First-principles data

Crystal & Space group & System & Functional & Result \\
\hline
Pb$_{5}$S$_{2}$SeTe$_{2}$ & C2, No. 5 & As$_\text{S}$ defect (site 1 of 2), substitution level 1/6 & GGA-PBEsol & substitution energy 1.44 eV \\
YCo$_{2}$Ga$_{2}$(100) surface & I4/mmm, No. 139 & film 4.0 angstroms in thickness & PBEsol+SOC & surface formation energy 1.64 J/m2 \\